formula  system  theory  remark  result
amorphous oxide of In and Zn in the atomic ratio 1:2  O atom (bonded to 1 In and 4 Zn; 2.72 Å from the defect) at an O vacancy (charge 0; the missing O was bonded to 3 Zn; nearest metals Zn at 1.5 Å, Zn at 1.7 Å, Zn at 1.7 Å, Zn at 2.9 Å and Zn at 3.2 Å)  HSE06 on r2SCAN geometries  such values missed their lab check; a learned potential made the glass  quadrupole coupling C_Q of ¹⁷O -1.01 MHz
amorphous InGaZnO_x (In/Ga/Zn molar ratio 3/1/1)  O atom (bonded to 3 In; to 4 In without the defect; 1.82 Å from the defect) at interstitial H (charge -1; as a hydroxyl; nearest metals In at 2.7 Å, In at 2.7 Å, In at 2.7 Å, In at 2.8 Å and Ga at 3.1 Å)  HSE06 on r2SCAN geometries  such values missed their lab check; a learned potential made the glass; metals trap two of the electrons, and in HSE06 such forms are almost never as stable as charge +1; includes a lasting rearrangement of the glass  quadrupole coupling C_Q of ¹⁷O -2.98 MHz
amorphous In-Ga-Zn oxide (In:Ga:Zn = 2:1:3)  O atom (bonded to 2 In and 2 Zn; 3.54 Å from the defect) at interstitial H (charge +1; as a hydroxyl; nearest metals In at 2.4 Å, Zn at 2.4 Å, Zn at 2.5 Å, Zn at 2.6 Å and Zn at 2.7 Å)  HSE06 on r2SCAN geometries  such values missed their lab check; a learned potential made the glass  quadrupole coupling C_Q of ¹⁷O -2.53 MHz
amorphous In-Zn oxide (In:Zn = 2:1)  O atom (bonded to 3 In; 2.98 Å from the defect) at interstitial H (charge -1; as H on metal; nearest metals Zn at 1.7 Å, In at 2.0 Å, Zn at 2.5 Å, In at 3.1 Å and In at 3.3 Å)  LAK on r2SCAN geometries  such values missed their lab check; a learned potential made the glass; usually not the lowest form at this charge; includes a lasting rearrangement of the glass  quadrupole coupling C_Q of ¹⁷O 3.19 MHz
amorphous InGaZnO_x (In/Ga/Zn molar ratio 3/2/1)  O atom (bonded to 3 In and 1 Ga at 2.07 to 2.27 Å), defect-free, quenched sample 7  r2SCAN  such values missed their lab check; a learned potential made the glass  quadrupole coupling C_Q of ¹⁷O 2.70 MHz; field-gradient asymmetry η 0.55
amorphous In-Ga oxide (In:Ga = 1:2)  O atom (bonded to 1 In and 2 Ga; 3.58 Å from the defect) at an O vacancy holding two H (charge 0; as two H on metals; the missing O was bonded to 3 Ga; nearest metals Ga at 1.9 Å, Ga at 2.3 Å, Ga at 2.7 Å, Ga at 3.0 Å and Ga at 3.3 Å)  HSE06 on r2SCAN geometries  such values missed their lab check; a learned potential made the glass; includes a lasting rearrangement of the glass  quadrupole coupling C_Q of ¹⁷O 5.39 MHz
amorphous InGaZnO_x (In/Ga/Zn molar ratio 2/3/1)  O atom (bonded to 2 In and 1 Ga; 2.96 Å from the defect) at an O vacancy with one H 2.5 Å away (charge -1; as H on metal; the missing O was bonded to 2 In, 1 Ga and 1 Zn; the metals nearest to the vacant site are In at 1.6 Å, Ga at 1.7 Å, Zn at 2.3 Å, In at 2.6 Å and In at 3.5 Å)  LAK on r2SCAN geometries  such values missed their lab check; a learned potential made the glass; metals trap two of the electrons, and in HSE06 such forms are almost never as stable as charge +1  quadrupole coupling C_Q of ¹⁷O 4.60 MHz
amorphous oxide of In and Zn in the atomic ratio 1:5  O atom (bonded to 2 In and 2 Zn; 2.81 Å from the defect) at an O vacancy holding one H (charge +1; as H on metal; the missing O was bonded to 2 In and 2 Zn; nearest metals Zn at 1.9 Å, In at 2.2 Å, In at 2.4 Å, Zn at 2.7 Å and Zn at 3.6 Å)  r2SCAN  such values missed their lab check; a learned potential made the glass  quadrupole coupling C_Q of ¹⁷O -3.25 MHz; field-gradient asymmetry η 0.26
amorphous oxide of In and Ga in the atomic ratio 1:1  O atom (bonded to 3 Ga; 2.53 Å from the defect) at interstitial H (charge -1; as H on metal; nearest metals Ga at 1.7 Å, In at 1.9 Å, Ga at 2.9 Å, Ga at 3.0 Å and In at 3.5 Å)  HSE06 on r2SCAN geometries  such values missed their lab check; a learned potential made the glass; usually not the lowest form at this charge  quadrupole coupling C_Q of ¹⁷O 5.06 MHz
amorphous oxide of Ga and Zn in the atomic ratio 1:1  O atom (bonded to 1 Ga and 2 Zn; 3.36 Å from the defect) at an O vacancy holding one H (charge +1; as H on metal; the missing O was bonded to 2 Ga and 1 Zn; nearest metals Ga at 1.8 Å, Zn at 2.1 Å, Ga at 2.8 Å, Zn at 2.9 Å and Ga at 3.2 Å)  r2SCAN  such values missed their lab check; a learned potential made the glass  quadrupole coupling C_Q of ¹⁷O 5.39 MHz; field-gradient asymmetry η 0.68
amorphous Ga-Zn oxide (Ga:Zn = 1:2)  O atom (bonded to 4 Zn; 2.72 Å from the defect) at an O vacancy holding one H (charge +1; as H on metal; the missing O was bonded to 4 Zn; nearest metals Zn at 1.7 Å, Zn at 1.9 Å, Zn at 2.1 Å, Zn at 2.4 Å and Zn at 3.4 Å)  LAK on r2SCAN geometries  such values missed their lab check; a learned potential made the glass  quadrupole coupling C_Q of ¹⁷O 3.30 MHz
amorphous oxide of In and Zn in the atomic ratio 1:1  O atom (bonded to 3 In and 1 Zn; 3.03 Å from the defect) at an O vacancy (charge +2; the missing O was bonded to 2 In and 2 Zn; nearest metals Zn at 2.1 Å, In at 2.3 Å, Zn at 2.5 Å, In at 3.0 Å and In at 3.6 Å)  r2SCAN  such values missed their lab check; a learned potential made the glass; includes a lasting rearrangement of the glass  quadrupole coupling C_Q of ¹⁷O 2.04 MHz; field-gradient asymmetry η 0.47
amorphous oxide of In and Ga in the atomic ratio 1:5  O atom (bonded to 2 Ga; 3.91 Å from the defect) at an O vacancy holding one H (charge -1; as H on metal; the missing O was bonded to 1 In and 2 Ga; nearest metals Ga at 1.3 Å, Ga at 1.8 Å, In at 2.4 Å, Ga at 3.1 Å and Ga at 3.6 Å)  HSE06 on r2SCAN geometries  such values missed their lab check; a learned potential made the glass; the structure isn't a minimum in HSE06; it may ionize in a larger cell; metals trap two of the electrons, and in HSE06 such forms are almost never as stable as charge +1  quadrupole coupling C_Q of ¹⁷O 5.45 MHz
amorphous In-Zn oxide (In:Zn = 5:1)  O atom (bonded to 3 In at 2.09 to 2.10 Å), defect-free, quenched sample 3  r2SCAN  such values missed their lab check; a learned potential made the glass  quadrupole coupling C_Q of ¹⁷O 5.08 MHz; field-gradient asymmetry η 0.49
amorphous InGaZnO_x (In/Ga/Zn molar ratio 1/3/6)  O atom (bonded to 1 In and 3 Zn; 2.89 Å from the defect) at an O vacancy holding one H (charge +1; as H on metal; the missing O was bonded to 4 Zn; nearest metals Zn at 1.8 Å, Zn at 2.1 Å, Zn at 2.7 Å, Zn at 2.8 Å and Ga at 3.5 Å)  HSE06 on r2SCAN geometries  such values missed their lab check; a learned potential made the glass  quadrupole coupling C_Q of ¹⁷O -1.37 MHz
amorphous oxide of Ga and Zn in the atomic ratio 5:1  O atom (bonded to 2 Ga; 2.61 Å from the defect) at interstitial H (charge -1; as H on metal; nearest metals Ga at 1.6 Å, Ga at 1.7 Å, Ga at 2.8 Å, Ga at 3.0 Å and Ga at 3.1 Å)  LAK on r2SCAN geometries  such values missed their lab check; a learned potential made the glass; usually not the lowest form at this charge  quadrupole coupling C_Q of ¹⁷O 4.55 MHz